Relaxed structures from a DFT study of these cases:
- a Ga vacancy with added H near the interface of pseudomorphic Al0.25Ga0.75N on GaN(0001)
- a Ga vacancy near the interface of pseudomorphic Al0.25Ga0.75N on GaN(0001)

They can include metastable forms and reference structures, such as a clean host or a free molecule. Learned potentials proposed many of the starting structures, and made any amorphous part.

A periodic cell (Al20Ga139HN160, charge -2), relaxed in r2SCAN:
320
Lattice="12.7344 0 0 0 11.0283 0 0 0 25.7721" pbc="T T T"
N -0.001 1.841 0.714
N 3.182 1.839 0.668
N 6.366 1.84 0.713
N 9.55 1.838 0.668
N 1.589 4.595 0.714
N 4.775 4.595 0.713
N 7.956 4.596 0.704
N 11.144 4.594 0.714
N 0 7.354 0.671
N 3.182 7.356 0.714
N 6.367 7.353 0.66
N 9.55 7.355 0.705
N 1.593 10.11 0.714
N 4.771 10.11 0.713
N 7.96 10.11 0.714
N 11.142 10.11 0.716
Ga 1.596 0.923 1.333
Ga 4.77 0.923 1.331
Ga 7.963 0.923 1.331
Ga 11.136 0.923 1.333
Ga 3.183 3.672 1.332
Ga 6.368 3.679 1.338
Ga 9.547 3.673 1.327
Ga 12.733 3.677 1.345
Ga 1.586 6.437 1.333
Ga 4.781 6.438 1.327
Ga 7.953 6.437 1.324
Ga 11.144 6.438 1.328
Ga -0.001 9.186 1.334
Ga 3.183 9.191 1.345
Ga 6.366 9.184 1.327
Ga 9.549 9.189 1.34
N 1.592 0.921 3.292
N 4.772 0.921 3.291
N 7.96 0.921 3.291
N 11.14 0.921 3.292
N -0.001 3.676 3.3
N 3.182 3.674 3.292
N 6.366 3.677 3.295
N 9.549 3.675 3.288
N 1.588 6.435 3.292
N 4.776 6.435 3.288
N 7.956 6.435 3.286
N 11.143 6.435 3.289
N -0.001 9.189 3.293
N 3.182 9.191 3.3
N 6.365 9.188 3.288
N 9.55 9.191 3.297
Ga 3.182 1.839 3.932
Ga 6.366 1.839 3.926
Ga 9.549 1.84 3.93
Ga 12.733 1.838 3.93
Ga 1.591 4.596 3.929
Ga 4.774 4.596 3.925
Ga 7.959 4.597 3.925
Ga 11.14 4.597 3.926
Ga 3.183 7.352 3.927
Ga 6.367 7.353 3.928
Ga 9.549 7.352 3.925
Ga 12.732 7.352 3.932
Ga 1.59 10.11 3.93
Ga 4.776 10.11 3.927
Ga 7.957 10.11 3.925
Ga 11.142 10.11 3.928
N -0.001 1.838 5.884
N 3.182 1.838 5.885
N 6.365 1.838 5.88
N 9.55 1.838 5.883
N 1.59 4.595 5.883
N 4.773 4.595 5.88
N 7.958 4.595 5.879
N 11.141 4.596 5.882
N 3.182 7.352 5.882
N 6.366 7.352 5.881
N 9.55 7.352 5.88
N 12.733 7.353 5.885
N 1.59 10.11 5.884
N 4.774 10.11 5.881
N 7.958 10.109 5.88
N 11.142 10.109 5.883
Ga 1.59 0.919 6.527
Ga 4.774 0.919 6.524
Ga 7.957 0.919 6.522
Ga 11.141 0.919 6.526
Ga 3.182 3.676 6.524
Ga 6.366 3.676 6.522
Ga 9.549 3.677 6.523
Ga 12.733 3.676 6.525
Ga 1.59 6.433 6.525
Ga 4.774 6.433 6.522
Ga 7.958 6.433 6.522
Ga 11.14 6.433 6.524
Ga 3.182 9.19 6.524
Ga 6.366 9.191 6.523
Ga 9.549 9.19 6.524
Ga 12.733 9.191 6.526
N 1.59 0.918 8.477
N 4.773 0.919 8.472
N 7.957 0.919 8.47
N 11.141 0.918 8.475
N 3.18 3.675 8.472
N 6.365 3.675 8.471
N 9.55 3.676 8.471
N 12.733 3.675 8.477
N 1.589 6.432 8.474
N 4.772 6.433 8.47
N 7.958 6.433 8.469
N 11.14 6.433 8.473
N 3.181 9.19 8.475
N 6.365 9.191 8.471
N 9.55 9.19 8.475
N 12.733 9.19 8.476
Ga 3.183 1.838 9.121
Ga 6.366 1.836 9.121
Ga 9.548 1.838 9.119
Ga 12.732 1.836 9.124
Ga 1.592 4.595 9.123
Ga 4.773 4.595 9.117
Ga 7.958 4.595 9.12
Ga 11.139 4.596 9.121
Ga 9.547 7.35 9.122
Ga 3.182 7.351 9.121
Ga 6.366 7.352 9.117
Ga 12.732 7.351 9.121
Ga 1.59 10.108 9.125
Ga 4.775 10.11 9.121
Ga 7.957 10.111 9.12
Ga 11.142 10.109 9.123
N 3.182 1.837 11.066
N 6.365 1.833 11.065
N 9.549 1.836 11.061
N 12.733 1.834 11.072
N 1.593 4.596 11.071
N 4.769 4.594 11.058
N 7.959 4.594 11.06
N 11.14 4.597 11.065
N 3.179 7.35 11.065
N 9.547 7.348 11.067
N 6.364 7.352 11.055
N 12.732 7.351 11.066
N 1.589 10.109 11.073
N 4.774 10.111 11.065
N 7.958 10.113 11.063
N 11.144 10.109 11.071
Ga 1.593 0.919 11.723
Ga 4.775 0.918 11.727
Ga 7.958 0.921 11.725
Ga 11.136 0.92 11.722
Ga 3.185 3.675 11.723
Ga 6.365 3.676 11.71
Ga 9.546 3.675 11.724
Ga 12.731 3.677 11.711
Ga 1.591 6.434 11.725
Ga 4.776 6.431 11.717
Ga 7.949 6.428 11.728
Ga 11.139 6.432 11.721
Ga 3.186 9.187 11.715
Ga 6.367 9.189 11.717
Ga 9.546 9.189 11.71
Ga 12.732 9.187 11.723
N -0.001 3.674 13.649
N 6.357 3.676 13.631
N 4.798 6.442 13.649
N 6.37 9.167 13.649
N 9.548 9.188 13.647
N 1.621 0.933 13.674
N 4.741 0.936 13.673
N 7.988 0.942 13.673
N 11.11 0.932 13.672
N 3.178 3.638 13.671
N 9.559 3.637 13.656
N 1.558 6.45 13.674
N 7.918 6.448 13.661
N 11.167 6.451 13.67
N 3.185 9.185 13.652
N 12.733 9.151 13.675
Al 3.185 1.838 14.287
Al 9.547 1.846 14.294
Ga 12.731 1.836 14.299
Ga 6.364 1.853 14.311
Ga 1.591 4.593 14.3
Ga 4.783 4.598 14.301
Ga 11.132 4.59 14.299
Ga 3.197 7.344 14.316
Ga 9.522 7.34 14.285
Al 12.729 7.346 14.287
Al 6.359 7.356 14.32
Ga 1.596 10.102 14.301
Ga 4.785 10.102 14.315
Ga 7.951 10.11 14.303
Ga 11.135 10.104 14.3
Ga 7.952 4.598 14.361
N 6.239 7.445 16.113
N 3.17 1.847 16.176
N 9.574 1.805 16.177
N 7.937 4.424 16.208
N 4.802 4.575 16.246
N 11.179 4.568 16.247
N 12.721 7.343 16.176
N 9.6 7.42 16.23
N 0 1.867 16.251
N 6.34 1.856 16.257
N 1.554 4.572 16.251
N 3.154 7.377 16.259
N 1.615 10.088 16.253
N 4.72 10.117 16.258
N 7.984 10.1 16.25
N 11.114 10.077 16.252
H 8.759 6.918 16.558
Ga 7.957 0.934 16.846
Al 6.401 3.698 16.839
Ga 9.512 3.679 16.844
Ga 4.849 6.455 16.843
Ga 6.361 9.142 16.847
Al 3.188 9.179 16.846
Ga 1.599 0.921 16.854
Ga 4.758 0.923 16.858
Ga 11.135 0.912 16.856
Ga 3.193 3.681 16.853
Al 12.729 3.671 16.851
Ga 1.581 6.434 16.855
Ga 11.145 6.413 16.866
Al 9.533 9.21 16.864
Ga 12.731 9.171 16.856
N 0.001 3.674 18.745
N 6.364 3.672 18.744
N 3.181 9.189 18.744
N 9.555 9.199 18.749
N 1.624 0.937 18.815
N 4.735 0.942 18.822
N 7.992 0.94 18.813
N 11.115 0.933 18.818
N 3.182 3.641 18.815
N 9.561 3.628 18.814
N 1.556 6.451 18.817
N 4.807 6.453 18.817
N 11.184 6.451 18.817
N 0.001 9.15 18.816
N 6.362 9.165 18.819
N 7.942 6.468 18.987
Al 3.185 1.843 19.411
Al 9.549 1.843 19.405
Ga 12.733 1.845 19.411
Ga 6.369 1.856 19.403
Ga 1.587 4.592 19.409
Ga 4.795 4.6 19.401
Ga 7.959 4.643 19.353
Ga 11.136 4.591 19.407
Al 6.403 7.339 19.386
Ga 9.523 7.342 19.404
Al 12.733 7.348 19.414
Ga 3.195 7.352 19.402
Ga 1.6 10.103 19.409
Ga 4.775 10.106 19.406
Ga 7.957 10.103 19.406
Ga 11.134 10.102 19.415
N 3.179 1.842 21.307
N 9.554 1.833 21.305
N 0.004 7.354 21.308
N 6.339 7.371 21.32
N 0.001 1.879 21.377
N 6.364 1.872 21.376
N 1.558 4.577 21.376
N 4.806 4.577 21.376
N 7.927 4.553 21.382
N 11.177 4.577 21.377
N 3.176 7.392 21.374
N 9.579 7.407 21.403
N 1.623 10.093 21.376
N 4.735 10.097 21.377
N 7.993 10.092 21.379
N 11.114 10.095 21.381
Ga 7.951 6.436 21.893
Ga 1.597 0.924 21.969
Ga 4.768 0.924 21.965
Ga 7.964 0.923 21.964
Ga 11.136 0.925 21.969
Ga 3.187 3.674 21.966
Al 6.373 3.678 21.964
Ga 9.542 3.672 21.96
Al 12.732 3.68 21.97
Ga 1.586 6.439 21.967
Ga 4.781 6.442 21.965
Ga 11.148 6.44 21.972
Ga -0.001 9.183 21.97
Al 3.183 9.19 21.968
Ga 6.362 9.184 21.966
Al 9.553 9.192 21.976
N 1.626 0.94 23.934
N 4.737 0.941 23.933
N 7.993 0.943 23.933
N 11.109 0.941 23.935
N 3.181 3.636 23.933
N 9.554 3.635 23.934
N 0.001 3.676 23.871
N 6.361 3.675 23.87
N 1.556 6.454 23.935
N 4.804 6.453 23.936
N 7.923 6.456 23.908
N 11.182 6.452 23.941
N 0 9.151 23.936
N 3.181 9.191 23.87
N 6.365 9.158 23.937
N 9.551 9.199 23.878
Ga -0.001 1.844 24.527
Al 3.183 1.84 24.536
Ga 6.366 1.845 24.523
Al 9.55 1.841 24.535
Ga 1.588 4.594 24.526
Ga 4.778 4.595 24.523
Ga 7.955 4.602 24.505
Ga 11.144 4.593 24.525
Al -0.001 7.352 24.539
Ga 3.184 7.356 24.526
Al 6.372 7.351 24.519
Ga 9.543 7.354 24.508
Ga 1.595 10.107 24.527
Ga 4.771 10.109 24.525
Ga 7.96 10.112 24.526
Ga 11.138 10.109 24.529

A periodic cell (Al20Ga139HN160, charge -1, net moment 1 μB), relaxed in r2SCAN:
320
Lattice="12.7344 0 0 0 11.0283 0 0 0 25.7721" pbc="T T T"
N 0 1.84 0.716
N 3.183 1.838 0.669
N 6.367 1.839 0.715
N 9.551 1.837 0.671
N 1.59 4.594 0.715
N 4.776 4.594 0.714
N 7.957 4.595 0.709
N 11.145 4.594 0.716
N 0.001 7.353 0.67
N 3.183 7.355 0.714
N 6.367 7.352 0.663
N 9.55 7.354 0.709
N 1.593 10.109 0.714
N 4.773 10.108 0.714
N 7.96 10.109 0.714
N 11.142 10.109 0.716
Ga 1.597 0.922 1.336
Ga 4.77 0.922 1.335
Ga 7.963 0.921 1.335
Ga 11.137 0.922 1.337
Ga 0 3.676 1.348
Ga 3.183 3.671 1.336
Ga 6.368 3.677 1.344
Ga 9.549 3.671 1.333
Ga 1.587 6.436 1.336
Ga 4.781 6.437 1.332
Ga 7.954 6.436 1.33
Ga 11.146 6.437 1.333
Ga 0 9.185 1.336
Ga 3.183 9.19 1.347
Ga 6.367 9.183 1.332
Ga 9.55 9.189 1.344
N 1.593 0.92 3.294
N 4.772 0.92 3.293
N 7.96 0.92 3.293
N 11.14 0.92 3.294
N -0.001 3.676 3.302
N 3.182 3.674 3.294
N 6.366 3.676 3.299
N 9.55 3.674 3.292
N 1.589 6.434 3.294
N 4.776 6.435 3.291
N 7.956 6.435 3.29
N 11.143 6.435 3.292
N -0.001 9.188 3.294
N 3.182 9.191 3.3
N 6.366 9.188 3.291
N 9.55 9.19 3.299
Ga -0.001 1.837 3.931
Ga 3.183 1.838 3.933
Ga 6.366 1.838 3.928
Ga 9.55 1.839 3.932
Ga 1.592 4.596 3.93
Ga 4.774 4.596 3.928
Ga 7.959 4.596 3.927
Ga 11.14 4.596 3.928
Ga -0.001 7.352 3.933
Ga 3.183 7.351 3.928
Ga 6.367 7.352 3.93
Ga 9.55 7.351 3.927
Ga 1.59 10.11 3.93
Ga 4.775 10.11 3.928
Ga 7.957 10.11 3.927
Ga 11.142 10.11 3.929
N -0.001 1.838 5.886
N 3.182 1.838 5.887
N 6.365 1.838 5.883
N 9.55 1.839 5.886
N 1.59 4.596 5.885
N 4.773 4.595 5.883
N 7.958 4.596 5.883
N 11.141 4.596 5.885
N 3.182 7.352 5.884
N 6.366 7.352 5.884
N 9.55 7.352 5.883
N 12.733 7.353 5.887
N 1.59 10.11 5.885
N 4.774 10.11 5.883
N 7.957 10.11 5.883
N 11.142 10.11 5.885
Ga 1.59 0.919 6.526
Ga 4.774 0.919 6.523
Ga 7.957 0.92 6.521
Ga 11.141 0.919 6.524
Ga 3.182 3.677 6.523
Ga 6.365 3.676 6.522
Ga 9.549 3.677 6.523
Ga 12.733 3.676 6.524
Ga 1.59 6.433 6.523
Ga 4.773 6.433 6.522
Ga 7.958 6.433 6.521
Ga 11.14 6.433 6.523
Ga 3.182 9.191 6.523
Ga 6.365 9.191 6.521
Ga 9.549 9.191 6.522
Ga 12.733 9.191 6.524
N 1.589 0.919 8.478
N 4.773 0.92 8.475
N 7.956 0.921 8.473
N 11.141 0.92 8.477
N 3.18 3.676 8.475
N 6.365 3.676 8.476
N 9.548 3.677 8.475
N 12.732 3.676 8.479
N 1.589 6.433 8.475
N 4.772 6.433 8.473
N 7.957 6.433 8.473
N 11.14 6.433 8.476
N 3.18 9.191 8.476
N 6.364 9.192 8.472
N 9.549 9.191 8.476
N 12.733 9.191 8.476
Ga 3.182 1.838 9.117
Ga 6.365 1.837 9.117
Ga 9.548 1.839 9.116
Ga 12.732 1.837 9.12
Ga 1.591 4.596 9.119
Ga 4.771 4.595 9.115
Ga 7.957 4.596 9.116
Ga 11.139 4.596 9.117
Ga 3.181 7.352 9.117
Ga 6.364 7.353 9.112
Ga 9.548 7.352 9.115
Ga 12.733 7.353 9.116
Ga 1.589 10.11 9.121
Ga 4.773 10.111 9.117
Ga 7.956 10.112 9.113
Ga 11.142 10.111 9.118
N 3.18 1.838 11.066
N 6.364 1.835 11.069
N 9.548 1.839 11.065
N 12.732 1.836 11.073
N 1.591 4.598 11.071
N 4.769 4.594 11.063
N 7.958 4.597 11.068
N 11.138 4.595 11.068
N 3.179 7.351 11.066
N 6.363 7.354 11.057
N 9.548 7.351 11.066
N 12.732 7.353 11.065
N 1.587 10.11 11.074
N 4.773 10.112 11.065
N 7.955 10.115 11.061
N 11.144 10.112 11.069
Ga 1.591 0.919 11.718
Ga 4.771 0.918 11.718
Ga 7.957 0.92 11.716
Ga 11.138 0.921 11.717
Ga 3.181 3.675 11.716
Ga 6.362 3.676 11.701
Ga 9.547 3.675 11.714
Ga 12.732 3.677 11.705
Ga 1.589 6.436 11.719
Ga 4.773 6.433 11.71
Ga 7.951 6.438 11.71
Ga 11.141 6.434 11.71
Ga 3.184 9.189 11.709
Ga 6.365 9.192 11.71
Ga 9.546 9.194 11.698
Ga 12.731 9.188 11.718
N 6.363 3.677 13.642
N 12.73 3.676 13.649
N 4.798 6.444 13.65
N 6.369 9.167 13.649
N 9.545 9.196 13.636
N 1.62 0.936 13.674
N 4.74 0.938 13.672
N 7.987 0.942 13.671
N 11.107 0.938 13.672
N 3.179 3.64 13.671
N 9.545 3.643 13.669
N 11.17 6.448 13.661
N 1.557 6.453 13.672
N 7.921 6.454 13.662
N 3.184 9.189 13.65
N 12.729 9.154 13.674
Al 3.182 1.839 14.283
Ga 6.362 1.841 14.293
Al 9.546 1.841 14.281
Ga 12.732 1.838 14.294
Ga 1.589 4.598 14.294
Ga 4.773 4.602 14.294
Ga 7.949 4.609 14.276
Ga 11.137 4.598 14.292
Ga 3.192 7.348 14.305
Ga 9.53 7.35 14.277
Al 6.355 7.362 14.305
Al 12.727 7.35 14.282
Ga 1.593 10.105 14.297
Ga 4.782 10.103 14.307
Ga 7.952 10.108 14.294
Ga 11.133 10.107 14.296
N 6.255 7.419 16.112
N 3.176 1.846 16.174
N 9.547 1.842 16.173
N 0 1.876 16.248
N 6.361 1.877 16.246
N 7.923 4.506 16.224
N 1.554 4.578 16.248
N 4.798 4.577 16.245
N 11.173 4.571 16.247
N 0.001 7.35 16.174
N 9.742 7.497 16.178
N 1.618 10.092 16.25
N 7.985 10.103 16.245
N 3.163 7.384 16.252
N 4.736 10.113 16.253
N 11.114 10.108 16.25
H 7.903 5.474 16.574
Ga 4.83 6.458 16.847
Ga 6.374 9.133 16.846
Al 3.19 9.187 16.845
Ga 1.599 0.922 16.853
Ga 4.763 0.922 16.855
Ga 7.955 0.923 16.856
Ga 11.134 0.932 16.857
Al 0.002 3.675 16.852
Ga 3.181 3.678 16.855
Al 6.336 3.668 16.863
Ga 9.562 3.664 16.871
Ga 1.59 6.438 16.859
Ga 11.159 6.416 16.88
Al 9.535 9.225 16.871
Ga 12.729 9.182 16.854
N 0 3.675 18.743
N 6.365 3.672 18.745
N 3.183 9.19 18.74
N 1.625 0.938 18.811
N 4.741 0.941 18.814
N 7.991 0.939 18.813
N 11.111 0.938 18.814
N 3.182 3.639 18.812
N 9.557 3.629 18.815
N 11.187 6.448 18.82
N 1.56 6.452 18.816
N 4.808 6.451 18.812
N 0 9.151 18.812
N 6.368 9.156 18.812
N 9.553 9.198 18.75
N 7.944 6.441 18.93
Ga 0 1.845 19.415
Al 3.185 1.84 19.412
Ga 6.368 1.848 19.416
Al 9.549 1.837 19.417
Ga 1.587 4.593 19.415
Ga 4.787 4.6 19.411
Ga 7.958 4.627 19.401
Ga 11.144 4.592 19.421
Al 6.406 7.332 19.379
Ga 9.52 7.337 19.39
Al 0.002 7.351 19.417
Ga 3.195 7.355 19.408
Ga 1.601 10.103 19.411
Ga 4.778 10.101 19.406
Ga 7.958 10.099 19.414
Ga 11.135 10.102 19.417
N 3.182 1.839 21.304
N 9.553 1.834 21.307
N 0.005 7.353 21.307
N 6.353 7.361 21.305
N 0.002 1.877 21.375
N 6.366 1.872 21.377
N 1.559 4.576 21.376
N 4.809 4.575 21.375
N 7.928 4.554 21.39
N 11.177 4.574 21.38
N 3.181 7.391 21.373
N 9.572 7.4 21.386
N 1.625 10.091 21.373
N 4.739 10.093 21.372
N 7.993 10.091 21.378
N 11.114 10.094 21.377
Ga 7.955 6.438 21.926
Ga 1.599 0.923 21.972
Ga 4.768 0.92 21.971
Ga 7.965 0.92 21.973
Ga 11.137 0.923 21.975
Al 0 3.677 21.976
Ga 3.186 3.671 21.972
Al 6.37 3.674 21.976
Ga 9.547 3.667 21.976
Ga 1.588 6.438 21.972
Ga 4.786 6.441 21.967
Ga 11.148 6.441 21.974
Ga 0.001 9.182 21.973
Al 3.185 9.189 21.971
Ga 6.365 9.179 21.967
Al 9.554 9.188 21.974
N 1.627 0.939 23.933
N 4.739 0.939 23.933
N 7.994 0.941 23.935
N 11.109 0.94 23.936
N 3.182 3.635 23.933
N 9.554 3.634 23.938
N 0.002 3.675 23.872
N 6.363 3.674 23.874
N 1.558 6.453 23.934
N 4.808 6.452 23.933
N 7.924 6.454 23.917
N 11.181 6.452 23.938
N 0.001 9.15 23.934
N 3.183 9.19 23.868
N 6.367 9.153 23.933
N 9.552 9.195 23.873
Ga 0.001 1.842 24.532
Al 3.184 1.838 24.54
Ga 6.367 1.842 24.53
Al 9.551 1.838 24.542
Ga 1.589 4.593 24.531
Ga 4.779 4.594 24.529
Ga 7.955 4.598 24.518
Ga 11.147 4.593 24.531
Al 0 7.351 24.541
Ga 3.185 7.356 24.529
Al 6.371 7.35 24.529
Ga 9.547 7.354 24.518
Ga 1.596 10.107 24.53
Ga 4.773 10.106 24.529
Ga 7.962 10.107 24.529
Ga 11.139 10.107 24.532

A periodic cell (Al20Ga139HN160, charge -1, net moment 1 μB), relaxed in r2SCAN:
320
Lattice="12.7344 0 0 0 11.0283 0 0 0 25.7721" pbc="T T T"
N -0.001 1.841 0.71
N 3.183 1.838 0.665
N 6.366 1.84 0.709
N 9.55 1.839 0.663
N 1.589 4.595 0.71
N 4.776 4.594 0.71
N 7.956 4.595 0.705
N 11.143 4.595 0.708
N -0.001 7.353 0.664
N 3.183 7.355 0.711
N 6.367 7.352 0.661
N 9.549 7.354 0.705
N 1.593 10.109 0.71
N 4.773 10.109 0.71
N 7.96 10.109 0.709
N 11.14 10.109 0.708
Ga 1.595 0.922 1.334
Ga 4.769 0.923 1.334
Ga 7.963 0.923 1.332
Ga 11.136 0.922 1.333
Ga 3.183 3.671 1.334
Ga 6.367 3.677 1.343
Ga 9.549 3.671 1.331
Ga 12.733 3.677 1.345
Ga 1.585 6.437 1.334
Ga 4.78 6.437 1.332
Ga 7.953 6.436 1.331
Ga 11.146 6.437 1.331
Ga 3.182 9.191 1.346
Ga 6.367 9.184 1.332
Ga 9.55 9.19 1.343
Ga 12.733 9.185 1.333
N 1.592 0.921 3.29
N 4.772 0.921 3.29
N 7.959 0.921 3.289
N 11.139 0.921 3.289
N 3.182 3.675 3.29
N 6.366 3.677 3.296
N 9.549 3.675 3.288
N 12.732 3.677 3.297
N 1.588 6.435 3.29
N 4.776 6.435 3.289
N 7.955 6.435 3.287
N 11.143 6.435 3.288
N 3.182 9.191 3.298
N 6.365 9.189 3.289
N 9.549 9.191 3.295
N 12.733 9.189 3.289
Ga 3.182 1.839 3.933
Ga 6.366 1.838 3.928
Ga 9.549 1.839 3.931
Ga 12.732 1.838 3.929
Ga 1.591 4.596 3.929
Ga 4.773 4.596 3.929
Ga 7.958 4.597 3.928
Ga 11.14 4.597 3.928
Ga 3.182 7.352 3.929
Ga 6.366 7.353 3.932
Ga 9.549 7.352 3.928
Ga 12.732 7.353 3.932
Ga 1.589 10.111 3.929
Ga 4.775 10.11 3.929
Ga 7.957 10.11 3.928
Ga 11.141 10.111 3.928
N 3.181 1.839 5.885
N 6.365 1.839 5.882
N 9.549 1.839 5.883
N 12.732 1.839 5.883
N 1.59 4.596 5.883
N 4.773 4.597 5.882
N 7.957 4.597 5.881
N 11.14 4.596 5.881
N 3.182 7.353 5.883
N 6.365 7.353 5.883
N 9.549 7.353 5.881
N 12.732 7.353 5.884
N 1.589 10.111 5.883
N 4.774 10.111 5.883
N 7.957 10.111 5.882
N 11.141 10.111 5.882
Ga 1.589 0.92 6.525
Ga 4.774 0.92 6.524
Ga 7.957 0.92 6.524
Ga 11.14 0.92 6.524
Ga 3.181 3.678 6.524
Ga 6.365 3.677 6.524
Ga 9.549 3.678 6.524
Ga 12.731 3.677 6.524
Ga 1.589 6.434 6.524
Ga 4.773 6.434 6.525
Ga 7.957 6.434 6.523
Ga 11.139 6.434 6.524
Ga 3.181 9.191 6.524
Ga 6.365 9.192 6.525
Ga 9.549 9.191 6.524
Ga 12.732 9.192 6.525
N 1.588 0.92 8.476
N 4.773 0.92 8.475
N 7.956 0.921 8.473
N 11.14 0.92 8.475
N 3.18 3.677 8.475
N 6.365 3.678 8.475
N 9.548 3.678 8.473
N 12.731 3.678 8.477
N 1.589 6.434 8.475
N 4.773 6.435 8.475
N 7.957 6.435 8.472
N 11.139 6.435 8.473
N 3.18 9.192 8.478
N 6.365 9.192 8.475
N 9.548 9.192 8.476
N 12.731 9.192 8.475
Ga 3.181 1.839 9.117
Ga 6.366 1.839 9.12
Ga 9.548 1.841 9.118
Ga 12.73 1.839 9.12
Ga 1.589 4.597 9.12
Ga 4.772 4.596 9.118
Ga 7.958 4.598 9.12
Ga 11.137 4.598 9.12
Ga 3.18 7.352 9.119
Ga 6.367 7.353 9.119
Ga 9.548 7.352 9.121
Ga 12.73 7.353 9.118
Ga 1.587 10.111 9.12
Ga 4.774 10.111 9.119
Ga 7.956 10.113 9.12
Ga 11.14 10.111 9.121
N 3.18 1.839 11.065
N 6.365 1.838 11.069
N 9.548 1.841 11.064
N 12.731 1.837 11.07
N 1.591 4.598 11.07
N 4.769 4.597 11.067
N 7.959 4.599 11.066
N 11.137 4.599 11.067
N 3.179 7.351 11.069
N 6.367 7.353 11.066
N 9.548 7.351 11.066
N 12.73 7.354 11.064
N 1.585 10.111 11.072
N 4.774 10.113 11.069
N 7.954 10.115 11.068
N 11.142 10.113 11.069
Ga 1.589 0.921 11.716
Ga 4.773 0.923 11.717
Ga 7.959 0.924 11.72
Ga 11.135 0.922 11.719
Ga 3.181 3.676 11.716
Ga 6.368 3.681 11.71
Ga 9.546 3.68 11.725
Ga 12.727 3.679 11.706
Ga 1.584 6.436 11.716
Ga 4.774 6.434 11.711
Ga 7.962 6.432 11.73
Ga 11.136 6.436 11.725
Ga 3.18 9.191 11.704
Ga 6.367 9.192 11.712
Ga 9.547 9.189 11.711
Ga 12.727 9.189 11.72
N 6.361 3.68 13.64
N 12.732 3.677 13.647
N 3.18 9.19 13.648
N 9.544 9.195 13.641
N 1.619 0.936 13.671
N 4.741 0.937 13.67
N 7.987 0.945 13.673
N 11.108 0.94 13.67
N 3.179 3.64 13.671
N 9.55 3.647 13.666
N 1.558 6.452 13.67
N 4.801 6.452 13.665
N 7.926 6.453 13.672
N 11.17 6.451 13.667
N 6.364 9.16 13.666
N 12.729 9.154 13.674
Al 6.373 7.35 14.247
Al 3.18 1.837 14.277
Ga 12.728 1.841 14.292
Ga 6.366 1.851 14.3
Al 9.549 1.851 14.288
Ga 1.587 4.595 14.291
Ga 4.779 4.591 14.29
Ga 11.133 4.601 14.297
Al 12.723 7.349 14.287
Ga 3.18 7.35 14.29
Ga 1.585 10.107 14.293
Ga 4.774 10.11 14.29
Ga 7.964 10.113 14.292
Ga 11.13 10.108 14.301
Ga 7.955 4.609 14.363
Ga 9.538 7.351 14.363
N 6.317 7.382 16.147
N 3.179 1.831 16.17
N 9.567 1.831 16.175
N 0.01 1.884 16.246
N 7.905 4.45 16.235
N 1.564 4.574 16.246
N 4.797 4.566 16.245
N 11.177 4.578 16.247
N 0.025 7.346 16.174
N 3.195 7.38 16.246
N 9.655 7.473 16.235
N 1.627 10.088 16.247
N 4.744 10.076 16.245
N 7.995 10.104 16.246
N 6.341 1.845 16.251
N 11.131 10.124 16.253
H 7.166 6.893 16.461
Ga 1.593 0.92 16.846
Ga 4.761 0.908 16.847
Ga 7.97 0.939 16.839
Ga 11.142 0.937 16.849
Ga 3.181 3.662 16.846
Al 6.381 3.67 16.839
Ga 9.515 3.706 16.833
Al 12.727 3.686 16.843
Ga 1.588 6.435 16.845
Ga 4.779 6.411 16.85
Ga 11.105 6.452 16.833
Al 3.184 9.181 16.842
Ga 6.387 9.201 16.849
Al 9.565 9.184 16.838
Ga 12.726 9.174 16.84
N 0.003 3.678 18.739
N 6.353 3.662 18.743
N 3.182 9.186 18.738
N 9.557 9.209 18.743
N 1.624 0.937 18.808
N 4.734 0.932 18.81
N 7.992 0.941 18.807
N 11.117 0.943 18.813
N 3.182 3.635 18.809
N 9.56 3.632 18.808
N 1.563 6.449 18.808
N 4.802 6.449 18.806
N 11.189 6.449 18.808
N 0.002 9.151 18.807
N 6.365 9.16 18.805
N 7.927 6.452 19.021
Ga 0.001 1.849 19.407
Al 3.181 1.837 19.407
Ga 6.364 1.838 19.404
Al 9.554 1.839 19.401
Ga 1.586 4.59 19.406
Ga 4.783 4.586 19.407
Ga 7.955 4.563 19.37
Ga 11.145 4.595 19.399
Al 0.002 7.35 19.4
Ga 3.179 7.356 19.407
Al 6.335 7.371 19.407
Ga 9.578 7.372 19.369
Ga 1.595 10.104 19.404
Ga 4.765 10.107 19.407
Ga 7.971 10.109 19.404
Ga 11.143 10.113 19.404
N 3.183 1.838 21.3
N 9.552 1.835 21.298
N 0.004 7.353 21.297
N 6.356 7.358 21.304
N 0.002 1.878 21.371
N 6.364 1.872 21.37
N 1.559 4.576 21.37
N 4.806 4.576 21.371
N 7.925 4.566 21.364
N 11.177 4.576 21.368
N 3.183 7.39 21.37
N 9.559 7.396 21.363
N 1.626 10.09 21.369
N 4.741 10.09 21.37
N 7.991 10.091 21.369
N 11.114 10.093 21.37
Ga 7.958 6.434 21.943
Ga 1.597 0.922 21.968
Ga 4.768 0.922 21.968
Ga 7.966 0.923 21.965
Ga 11.137 0.924 21.966
Al -0.001 3.677 21.969
Ga 3.182 3.668 21.968
Al 6.367 3.674 21.964
Ga 9.551 3.669 21.96
Ga 1.584 6.436 21.967
Ga 4.777 6.434 21.971
Ga 11.149 6.437 21.96
Ga 0 9.182 21.966
Al 3.183 9.19 21.97
Ga 6.368 9.188 21.97
Al 9.553 9.191 21.963
N 1.626 0.939 23.929
N 4.739 0.939 23.929
N 7.993 0.94 23.928
N 11.108 0.94 23.928
N 3.182 3.635 23.929
N 9.55 3.636 23.925
N 0 3.676 23.865
N 6.365 3.675 23.862
N 1.557 6.453 23.928
N 4.809 6.453 23.93
N 7.923 6.454 23.916
N 11.178 6.454 23.925
N 0 9.15 23.928
N 3.183 9.19 23.865
N 6.366 9.151 23.929
N 9.55 9.192 23.862
Ga -0.001 1.843 24.527
Al 3.183 1.838 24.537
Ga 6.367 1.842 24.526
Al 9.55 1.839 24.534
Ga 1.587 4.593 24.527
Ga 4.779 4.592 24.527
Ga 7.955 4.595 24.519
Ga 11.145 4.594 24.523
Al -0.001 7.352 24.535
Ga 3.183 7.356 24.528
Al 6.369 7.351 24.531
Ga 9.549 7.356 24.519
Ga 1.594 10.107 24.527
Ga 4.771 10.107 24.528
Ga 7.963 10.108 24.525
Ga 11.138 10.107 24.525
